Calculated properties

| Compound | Symmetry | Case | Functional | Binding energy E_B (E_VBM = 0) [eV] |
|---|---|---|---|---|
| Ba₂PdF₆ | Cmce | Ba 3d5/2 core level | hybrid DFT (HSE06) | 773.80 |